| Compound | Functional | Remark | Barrier to lead migration by an interstitial or interstitialcy mechanism along [1-30] [eV] |
|---|---|---|---|
| grain boundary diffusion of Pb along the Σ5 (310)[001] symmetric tilt grain boundary in fcc Rh | r²SCAN | this method missed its lab check; may depend on the cell's width | 1.45 |